1. TaTiC2 (R-3m), P_C defect, 1 of 14 replaced: DFT-r2SCAN DOS near EF (about ±0.4 eV) 0.300 states/eV per atom
2. Ba2N (R-3m): DFT-PBEsol DOS near EF (about ±0.4 eV) 0.554 states/eV per atom
3. 2H-NbS2, V_Nb^{0} defect, periodic cell with 24 atoms: rSCAN DOS near EF (about ±0.4 eV) 0.600 states/eV per atom
4. α-Ca: DFT-PBE DOS near EF (about ±0.4 eV) 1.174 states/eV per atom